[PBE0-D3(BJ) on r2SCAN+rVV10 geometries] non-crystalline Sc2O3, one triplet O2 molecule, at one cell's bottleneck, in a ring of 4 Sc and 4 O atoms, centred 1.1 Å from the nearest atom of the undisturbed glass, closest contact O to Sc 2.21 Å (remark: not checked against measurements; a learned potential made the glass; bonds of the glass change; the search can miss sites where the gas takes an electron or reacts; for the intact gas, which may also react with the glass; the gas is partly an ion, which semilocal DFT favours; some of the gas's spin passes to the glass; one of the path's saddles is unconfirmed, so the barrier may be too low; a lower path may be missing): gas permeation barrier, taken as the maximum insertion energy along the easiest path through the glass with respect to the free gas = 3.83 eV, migration barrier from the lowest-energy site to the highest saddle point on the most favorable path through the glass = 2.70 eV
[r2SCAN on r2SCAN+rVV10 geometries] non-crystalline Ta2O5, one Ne atom, at one cell's bottleneck, in a ring of 5 Ta and 5 O atoms, centred 1.79 Å from the nearest atom of the undisturbed glass, closest contact Ne to O 2.19 Å (remark: not checked against measurements; a learned potential made the glass): gas permeation barrier, taken as the maximum insertion energy along the easiest path through the glass with respect to the free gas = 2.11 eV, migration barrier from the lowest-energy site to the highest saddle point on the most favorable path through the glass = 1.95 eV
[r2SCAN+rVV10] non-crystalline TiSi2O6, one CO molecule, at one cell's bottleneck, in a ring of 3 Ti, 3 Si and 6 O atoms, centred 2.06 Å from the nearest atom of the undisturbed glass, closest contact C to O 2.52 Å (remark: not checked against measurements; a learned potential made the glass): gas permeation barrier, taken as the maximum insertion energy along the easiest path through the glass with respect to the free gas = 0.96 eV, migration barrier from the lowest-energy site to the highest saddle point on the most favorable path through the glass = 1.29 eV, ΔZPE (permeation barrier) = 0.06 eV
[r2SCAN on r2SCAN+rVV10 geometries] non-crystalline MgAl2O4, one He atom, at one cell's bottleneck, in a ring of 2 Al, 2 Mg and 4 O atoms, centred 1.87 Å from the nearest atom of the undisturbed glass, closest contact He to Al 2.05 Å (remark: not checked against measurements; a learned potential made the glass): gas permeation barrier, taken as the maximum insertion energy along the easiest path through the glass with respect to the free gas = 1.29 eV, migration barrier from the lowest-energy site to the highest saddle point on the most favorable path through the glass = 1.18 eV
[r2SCAN+rVV10] non-crystalline Zr2Al2O7, one Kr atom, at one supercell's bottleneck, with a closest Kr–O contact of 2.59 Å and its centre 0.89 Å from the nearest atom of the empty host (remark: not checked against measurements; a learned potential made the glass; bonds of the glass change; the gas only turns or shifts at the saddle; a lower path may be missing): gas permeation barrier, taken as the maximum insertion energy along the easiest path through the glass with respect to the free gas = 6.28 eV, migration barrier from the lowest-energy site to the highest saddle point on the most favorable path through the glass = 2.52 eV, ΔZPE (permeation barrier) = 0.02 eV
[rev-vdW-DF2 on r2SCAN+rVV10 geometries] amorphous GeSe, one H2O molecule, at one cell's bottleneck, centred 1.98 Å from the nearest atom of the undisturbed glass, closest contact H to Se 2.06 Å (remark: not checked against measurements; a learned potential made the glass; a lower path may be missing): gas permeation barrier, taken as the maximum insertion energy along the easiest path through the glass with respect to the free gas = 0.66 eV, migration barrier from the lowest-energy site to the highest saddle point on the most favorable path through the glass = 1.03 eV
[r2SCAN on r2SCAN+rVV10 geometries] amorphous SiOₓ with x = 1.5 (modelled as Si44O66), one HF molecule, at one cell's bottleneck, in a ring of 7 Si and 5 O atoms, centred 2.16 Å from the nearest atom of the undisturbed glass, closest contact H to O 1.61 Å (remark: not checked against measurements; the glass is a bond-switching model): gas permeation barrier, taken as the maximum insertion energy along the easiest path through the glass with respect to the free gas = 0.16 eV, migration barrier from the lowest-energy site to the highest saddle point on the most favorable path through the glass = 0.61 eV
[rev-vdW-DF2 on r2SCAN+rVV10 geometries] non-crystalline MgSiO3, one H2O molecule (remark: not checked against measurements; a learned potential made the glass; for the intact gas, which may also react with the glass; in some cells a lower path may be missing, or one of the path's saddles is unconfirmed, so the barrier may be too low, or the gas reacts beyond the saddle, or the top is approximate, as no saddle converged): energy barrier for permeation from the gas phase to the highest saddle point on the most favourable path through the glass, median across 5 simulation cells = 1.42 eV, median diffusion barrier over 5 cells (highest point on the lowest-barrier path through the glass, relative to the lowest-energy site) = 2.14 eV
[r2SCAN on r2SCAN+rVV10 geometries] amorphous GeSe2, one CO2 molecule, at one cell's bottleneck, centred 2.62 Å from the nearest atom of the undisturbed glass, closest contact O to Se 2.85 Å (remark: not checked against measurements; a learned potential made the glass; the top is approximate, as no saddle converged): gas permeation barrier, taken as the maximum insertion energy along the easiest path through the glass with respect to the free gas = 0.48 eV, migration barrier from the lowest-energy site to the highest saddle point on the most favorable path through the glass = 0.57 eV
[rev-vdW-DF2 on r2SCAN+rVV10 geometries] amorphous CaMgSi2O6, one N2 molecule, at one cell's bottleneck, in a ring of 2 Mg, 4 Si and 6 O atoms, centred 1.74 Å from the nearest atom of the undisturbed glass, closest contact N to Mg 2.38 Å (remark: not checked against measurements; a learned potential made the glass; bonds of the glass change): gas permeation barrier, taken as the maximum insertion energy along the easiest path through the glass with respect to the free gas = 2.07 eV, migration barrier from the lowest-energy site to the highest saddle point on the most favorable path through the glass = 1.81 eV
[r2SCAN on r2SCAN+rVV10 geometries] non-crystalline LaAlO3, one N2 molecule, at one cell's bottleneck, in a ring of 2 Al, 2 La and 4 O atoms, centred 1.66 Å from the nearest atom of the undisturbed glass, closest contact N to O 2.46 Å (remark: not checked against measurements; a learned potential made the glass; bonds of the glass change; a lower path may be missing): gas permeation barrier, taken as the maximum insertion energy along the easiest path through the glass with respect to the free gas = 3.62 eV, migration barrier from the lowest-energy site to the highest saddle point on the most favorable path through the glass = 2.25 eV
[PBE0-D3(BJ) on r2SCAN+rVV10 geometries] non-crystalline SnO2, one H2 molecule, at one cell's bottleneck, in a ring of 4 Sn and 4 O atoms, centred 1.82 Å from the nearest atom of the undisturbed glass, closest contact H to O 1.87 Å (remark: not checked against measurements; a learned potential made the glass; bonds of the glass change; for the intact gas, which may also react with the glass): gas permeation barrier, taken as the maximum insertion energy along the easiest path through the glass with respect to the free gas = 1.93 eV, migration barrier from the lowest-energy site to the highest saddle point on the most favorable path through the glass = 1.71 eV